Computed values

With r2SCAN+rVV10, we obtain for a surface Ta atom (bonded to H and 10 Ta, and to Ge of the adsorbate; 0.1 Å above the adsorbate-free surface's top heavy atom; one of 2 alike) beside reacted GeH4 (split into GeH (on Ta) and 3 × H (on Ta)) on clean (110) surface of tantalum (adsorbed at a surface density of 0.81 × 10¹⁴ per cm²) (remark: other products may be lower) a tantalum–hydrogen bond length of 2.02 angstrom, a shortest Ta-Ta bond distance of 2.76 angstrom, a longest Ta–Ta bond of 3.59 angstrom and a d(Ta–Ge_ads) of 2.56 angstrom.